formula, space group, case, lab value, functional, ⟨m_h*⟩ (HSE06) [mₑ]
tetragonal Cd2SnSiP4, "I-4, #82", -, -, "HSE06 with spin-orbit coupling where it matters, averaged at 300 K, over all directions", 0.59
triclinic AgCu3Ga4Se8, "P1, #1", -, -, "HSE06 with spin-orbit coupling where it matters, averaged at 300 K, over all directions", 0.60
monoclinic Ag2MgSiS4, "Pc, #7", carriers: holes, -, "HSE06 with spin-orbit coupling where it matters, averaged at 300 K, over all directions", 1.52
triclinic Ag4Hg3Sn2Se9, "P1, #1", -, -, "HSE06 with spin-orbit coupling where it matters, averaged at 300 K, over all directions", 0.87
monoclinic Cu2ZnSiTe2Se2, "C2, #5", -, -, "HSE06 with spin-orbit coupling where it matters, averaged at 300 K, over all directions", 0.54
CdInAsS, R3m, -, -, "HSE06 with spin-orbit coupling where it matters, averaged at 300 K, over all directions", 0.26
hexagonal GaP, -, -, "GaP (cubic, F-43m): hole mass 0.6 m_e", "HSE06 with spin-orbit coupling where it matters, averaged at 300 K, over all directions", 0.64
tetragonal Pb5Te4Se, "I4/mmm, #139", -, -, "HSE06 with spin-orbit coupling where it matters, averaged at 300 K, over all directions", 0.07